Computed values

With HSE06 ΔSCF on r2SCAN geometries, we obtain for an O atom (neighbours Ga at 1.87 Å (which has 4 O), Zn at 1.97 Å (4 O), Zn at 2.00 Å (4 O), Zn at 2.17 Å (4 O)) in amorphous ternary oxide containing gallium and zinc in a mole ratio of 1 to 2 (no defects, quench #1) (remark: not checked against measurements; a learned potential made the glass) an O 1s binding energy relative to the average for oxygen in the defect-free film of 0.57 eV.
Calculations on an atomic O adsorbate on the (111)-oriented surface of Cu [Fm-3m, No. 225] (unreconstructed vicinal (557), step type: A (close-packed, square microfacet), terrace width: 12.4 Å, coverage: 1 O/7.6 Å of step) with r2SCAN+rVV10 on rescaled PBEsol geometries (remark: not checked against measurements) yield an E_terrace − E_step (total energies at the most stable site of each kind, positive if the step is preferred) of 0.22 eV, a step energy change Δβ per unit length (O moved from terrace to step) of -29 meV/Å, a log10 of the step-to-terrace site occupancy ratio (most stable site of each, dilute Boltzmann estimate at 25 °C) of 3.7, a log10 of the step-to-terrace site occupancy ratio (most stable site of each, dilute Boltzmann estimate at 200 °C) of 2.3 and a log10 of the step-to-terrace site occupancy ratio (most stable site of each, dilute Boltzmann estimate at 400 °C) of 1.6.
Calculations on N in place of one Rh atom 0.7 Å below the stepped Rh(211) surface (N relaxes off the site) with rev-vdW-DF2 (remark: this method missed its lab check on pure metals; metastable, as a structure with a displaced host atom lies over 1 eV lower) yield an energy change on replacing one rhodium atom with nitrogen drawn from gaseous NH3 less 3/2 H2, the removed atom going to solid rhodium of 2.13 eV and a segregation energy relative to the equivalent site 4.5 Å below the surface (negative if this site is favored) of -1.40 eV.
With DFT-PBEsol, we obtain for Li2CdPb [Fm-3m, No. 225] (relaxed using the r2SCAN functional) a G/A (ballistic) across (001) of 0.627 ×10¹⁵ S/m², a G/A (ballistic) across (110) of 0.687 ×10¹⁵ S/m² and a G/A (ballistic) across (111) of 0.697 ×10¹⁵ S/m².